Computed values

When oxidation of Si(OSiH₃)₃-H at its Si-H bond by H₂SO₅ in aqueous solution (Si native oxide cluster model) (extra explicit H2O: 3, etchant: 1 M and preassociated, oxidation: multistep) is calculated with B3LYP-D4/C-PCM (remark: this method missed its lab check), the Gibbs free energy rise ΔG (25 °C, between the two barrier-defining points of ωB97M-V) is 104.5 kJ/mol. We ran B3LYP-D4/C-PCM on the aqueous-phase reaction of F⁻ with Si(SiH₃)(OH)₂-SiH₃ (Si cluster model) that breaks the Si-Si bond (6 extra explicit H2O, [etchant] = 1 M, associative pathway) (remark: this method missed its lab check) and found that its Gibbs free energy rise ΔG (25 °C, between the two barrier-defining points of ωB97M-V) is 52.6 kJ/mol. When the cleavage by HF₂⁻ of the Si–N bond of Si(SiH₃)₃–NHSiH₃, a silicon-rich silicon nitride cluster, in aqueous medium (3 extra explicit H2O, [etchant] = 1 M, associative pathway) is calculated with B3LYP-D4/C-PCM (remark: this method missed its lab check; ωB97M-V's Si-N barriers are far below those from measured etch rates), the Gibbs free energy rise ΔG (25 °C, between the two barrier-defining points of ωB97M-V) is 59.5 kJ/mol. When the aqueous cleavage of the Si-O bond of Si(CH2OH)(OH)2-OSiH3 (a cluster model of a low-k film or a silane's monolayer) by HF (3 further explicit waters, etchant at 1 mol/L, associative path) is calculated with B3LYP-D4/C-PCM (remark: this method missed its lab check), the Gibbs free energy rise ΔG (25 °C, between the two barrier-defining points of ωB97M-V) is 55.6 kJ/mol.